Simulation summary

formula & symmetry & method & calculated energy gap [eV] \\
\hline
CaAl₂O(BO₃)₂ & R3̄c, #167 & r2SCAN & 5.46 \\